{"compound": "Ta3Ag2 intermetallic", "space_group": "I4/mmm", "method": "PET-MAD-S 1.6 (machine-learned potential)", "atomic volume [Å3/atom]": 17.5}
{"compound": "CdO", "space_group": "P63/mmc", "system": "(0001) surface, 11.8 Å film", "method": "r2SCAN meta-GGA", "ionization potential (IP) [eV]": 5.31}
{"compound": "Rb2LiCrI6", "system": "(10-10) film, about 14 Å thick (on the ordered crystal's own axes)", "method": "HSE03", "maximum site-projected spin moment [μ_B]": 3.226}
{"compound": "α-AgGaO2", "space_group": "R-3m", "system": "Br substituting for O, 1 in 14", "method": "HSE06 hybrid DFT", "remark": "doubtful: it includes the strain energy of another functional's geometry", "substitution energy [eV]": 4.10}